We ran r2SCAN on barium hydride iodide (BaHI) (space group P4/nmm) and found that its m_e* is 0.47 m0.